Compound; Space group; Case; Functional; Result
InSe; -; sheet, two layers, turned 180°, Se over In; PBE+D3(BJ); "unit cell dimension a 4.030 angstrom; mean nearest-neighbor separation 2.662 angstrom; out-of-plane distance between the outermost atoms 13.77 angstrom; center-to-center interlayer distance 8.387 angstrom"
trigonal N2 Ta1 W1; P3m1, no. 156; -; DFT (LDA); "unit cell dimension a 3.018 angstrom; D_calc 13.49 g/cm³; average bond length from N to its 4 closest atoms 2.038 angstrom"